Calculated properties

PBEsol predicts that Hf2Ti2CrN4 in Cm, monoclinic has a volume of 11 Å³/atom.
HSE12s predicts that Hf3VAl2C2 in P3m1 has a DOS within ~0.4 eV of EF of 0.343 states/eV per atom.
HSE06 predicts that the neutral point defect V_Si (site 4 of 6) in SnSi3C in Cm, monoclinic (30-atom cell, μi = μi(pure element)) (remark: doubtful: it includes the strain energy of another functional's geometry) has a ΔEf of -0.9 eV.
r2SCAN+D3(BJ)-ATM predicts that the point defect Nb_Zr in HfZrZn2 in P4/mmm, tetragonal (1-in-8 replacement) has a ΔE_sub of 0.9 eV.
BLYP predicts that a (010)-oriented Mg2ZnSi surface in Amm2, orthorhombic (film 5.8 angstroms in thickness) has a DOS within ~0.2 eV of EF of 0.446 states/eV per atom.
r2SCAN predicts that an atomically thin sheet of Pt2S3Se has a valence band maximum below the vacuum level of 6.3 eV.
r2SCAN+rVV10 gives the point defect Hf_Ta in Ta2NbIn2Se6 in C2, monoclinic (1-in-6 replacement) (remark: doubtful: it includes the strain energy of another functional's geometry) a ΔE_sub of -0.9 eV.
r2SCAN+SOC predicts that a (11-20)-oriented Nb2CN surface in P63/mmc, hexagonal (film 6.2 angstroms in thickness) (remark: doubtful: it includes the strain energy of another functional's geometry) has a surface energy per unit area of 2.4 J/m^2.